Calculated properties

| Formula | Method | Remark | Result |
|---|---|---|---|
| Au diffusion in fcc Rh (bulk) | PBEsol | the same calculation in r2SCAN missed its lab check | Qd, including any defect formation 3.81 eV |
| P diffusion along the (20-21)[1-210] symmetric tilt grain boundary in hcp Ru | r2SCAN | this method missed its lab check | Q along [1-210] (formation + migration) 2.60 eV; Q along [10-1-4] (formation + migration) 4.16 eV; activation energy in the easiest direction minus the bulk value -1.02 eV; activation energy of the triple product sδD_gb minus that of bulk diffusion (easiest direction) -2.38 eV |